DFT results

crystal  case  method  remark  ¹⁷O quadrupolar coupling constant C_Q [MHz]
amorphous In-Zn oxide (In:Zn = 2:1)  O atom (bonded to 2 In and 2 Zn; 3.24 Å from the defect) at interstitial H (charge -1; as H on metal; nearest metals Zn at 1.6 Å, Zn at 2.2 Å, Zn at 2.7 Å, In at 2.8 Å and Zn at 3.0 Å)  LAK on r²SCAN geometries  such values missed their lab check; a learned potential made the glass; usually not the lowest form at this charge; includes a lasting rearrangement of the glass  -2.66